First-principles data

When cubic Fe5Co24 (I-43m, no. 217) is calculated with r²SCAN, the ρ_calc is 8.80 g/cm^3, the decomposition energy (negative if stable) is 61 meV atom⁻¹, the E_coh is 4.73 eV per atom and the DOS at EF is 0.93 per eV per atom.
We ran r²SCAN on tetragonal Sr2SnO4 (P4_2/ncm, no. 138) and found that its Sn s-projected share of the CB edge states is 22.1 %.
When MgO2 (Pa-3) is calculated with r²SCAN, the V/N is 9.4 A^3/atom.
We ran Boltzmann equation in r2SCAN, with Ba's mass set to 87.6 on BaTe3O8 (C2/c) (temperature: 300, mass of: Ba, mass: 87.6) and found that its r2SCAN Boltzmann-transport lattice thermal conductivity κ_lat at 300 K, averaged over x, y and z, with the mass of one element artificially changed is 3.49 W m⁻¹ K⁻¹, its lattice thermal conductivity along the most conductive direction at 300 K (BTE, r2SCAN, atomic mass of one element changed) is 5.32 W m⁻¹ K⁻¹, its lowest directional κL at 300 K (r2SCAN, phonon BTE, mass of one element altered) is 2.22 W m⁻¹ K⁻¹, its lattice thermal conductivity anisotropy κ_max/κ_min at 300 K with one element's mass changed (BTE, r2SCAN) is 2.40, its direction-averaged κL at 300 K without isotope scattering (r2SCAN phonon BTE, modified atomic mass for one element) is 3.51 W m⁻¹ K⁻¹ and its mean fractional linewidth ⟨Γ/ω⟩ at T = 300 K from the phonon BTE (r2SCAN, one element assigned a different mass) is 1.73 %.